Calculations on AuPd2Zr (space group Fmmm, no. 69) with GAM yield a calculated electronic band gap of 0.00 eV. Calculations on LaZn4Ba (space group F-43m, no. 216) with HSE12 yield a calculated electronic band gap of 0.00 eV.